First-principles data

Compound & Symmetry & Functional & Result \\
\hline
Zn₂(TeO₃)Cl₂ & Pccn & r2SCAN+rVV10 & average QTAIM charge of Zn 1.32 e; average QTAIM charge of Te 2.36 e; average QTAIM charge of Cl -0.65 e; average QTAIM charge of O -1.23 e \\
Y5BiSb4 & Immm & r2SCAN+rVV10 & average QTAIM charge of Y 1.73 e; average QTAIM charge of Bi -1.66 e; average QTAIM charge of Sb -1.75 e \\
YMgPt2Ge2 & P-3m1 & DFT (r2SCAN) & average QTAIM charge of Y 1.83 e; average QTAIM charge of Mg 1.65 e; average QTAIM charge of Pt -1.60 e; average QTAIM charge of Ge -0.14 e \\
Ag2SeF6 & C2/m & DFT (r2SCAN) & average QTAIM charge of Ag 0.82 e; average QTAIM charge of Se 2.33 e; average QTAIM charge of F -0.66 e \\
LiIBr₅ & P1̄ & r2SCAN+rVV10 & average QTAIM charge of Li 0.91 e; average QTAIM charge of I 0.74 e; average QTAIM charge of Br -0.33 e \\
SrCaZn₂ intermetallic & Pmc2₁ & DFT (r2SCAN) & average QTAIM charge of Sr 1.26 e; average QTAIM charge of Ca 1.30 e; average QTAIM charge of Zn -1.28 e \\
NaBC₄N₄ & Fd3̄m & DFT (r2SCAN) & average QTAIM charge of Na 0.90 e; average QTAIM charge of B 2.13 e; average QTAIM charge of C 0.59 e; average QTAIM charge of N -1.35 e \\
K2PdF6 & P-3m1 & DFT (r2SCAN) & average QTAIM charge of K 0.91 e; average QTAIM charge of Pd 1.87 e; average QTAIM charge of F -0.62 e \\
CsHIF & Cm & r2SCAN+rVV10 & average QTAIM charge of Cs 0.86 e; average QTAIM charge of H 0.67 e; average QTAIM charge of I -0.74 e; average QTAIM charge of F -0.79 e \\
Ta3S5 & P1 & DFT (r2SCAN) & average QTAIM charge of Ta 1.71 e; average QTAIM charge of S -1.03 e \\
RhGeS₃ & C2/m & r2SCAN+rVV10 & average QTAIM charge of Rh 0.46 e; average QTAIM charge of Ge 1.37 e; average QTAIM charge of S -0.61 e \\
C₈H₁₀N₄NiO₆ & P2₁/c & r2SCAN+rVV10 & average QTAIM charge of Ni 1.34 e; average QTAIM charge of C 0.66 e; average QTAIM charge of O -1.26 e; average QTAIM charge of N -0.79 e; average QTAIM charge of H 0.42 e \\